formula; space group; theory; DD-r²SCANH direct–fundamental gap difference E_g,dir − E_g [eV]
RbLiCu2Cl4; I222, orthorhombic; DD-r²SCANH with spin-orbit coupling; 1.01
Sr2InSbO6; P21/c; DD-r²SCANH with spin-orbit coupling; 0.05